compound & space group & method & result \\
\hline
orthorhombic SrPdSi2 & Cmcm & DFT (r2SCAN) & computed band gap 0.0 eV \\
orthorhombic SrScPd2Al4 & Amm2 & DFT (r2SCAN) & hyperbolic bandwidth 0.00 eV; average interband ε₂ between 800 and 2500 nm 34 \\
La2Cu4ZnGa3 & P-4m2 & DFT (r2SCAN) & hyperbolic bandwidth 0.00 eV; average interband ε₂ between 800 and 2500 nm 38 \\
orthorhombic LiRuO2 & Pnnm & DFT (r2SCAN) & mean atomic volume 9 Å3/atom \\
orthorhombic LaRhAu & Pmma & DFT (r2SCAN) & imaginary dielectric function ε2 (interband only) at 3 eV 14; imaginary dielectric function ε2 (interband only) at 5 eV 7.3 \\
cubic TlCeF6 & Fm-3m & hybrid DFT (HSE06) & magnitude of the largest Tl magnetic moment within atomic spheres 0.23 μB; magnitude of the largest Ce magnetic moment within atomic spheres 0.19 μB \\
monoclinic PaIBr3 & C2/m & r2SCAN+rVV10 & electron DOS mass mde 15 m0; effective density of states in the conduction band at 300 K 1.5e+21 cm^-3; energy separation to the next conduction band of the same spin 0.06 eV; DOS effective mass m*_DOS (holes) 32 m0; effective valence band density of states (300 K) 4.4e+21 cm^-3; energy offset ΔE to the next same-spin valence band 1.45 eV \\
hexagonal SrInAsO & P63mc & DFT (r2SCAN) & In quadrupolar coupling magnitude 49.1 MHz; highest In NQR frequency 8.18 MHz; principal component of the electric field gradient at the arsenic site -6.68 ×10²¹ V/m²; electric field gradient asymmetry η at the arsenic nucleus 0.00; As quadrupolar coupling magnitude 50.2 MHz; highest As NQR frequency 25.1 MHz \\
tetragonal Mg4Ir3Zn & I4/mmm & DFT (r2SCAN) & bulk modulus B0 130 GPa \\
tetragonal CaFeRhGe2 & I-4m2 & DFT (r2SCAN) & volume scaling exponent of the magnetic moment 0.66; bulk modulus (K) 100 GPa \\
monoclinic KCeAuTe3 & P21/m & r2SCAN+rVV10 & minimum Au–Te interatomic distance 2.77 Å; minimum Ce–Te interatomic distance 3.05 Å; minimum K–Te interatomic distance 3.49 Å \\
Nb4VMo5 & P4/mmm & DFT (r2SCAN) & average Bader charge of Nb 0.56 e; average Bader charge of V 0.66 e; average Bader charge of Mo -0.58 e \\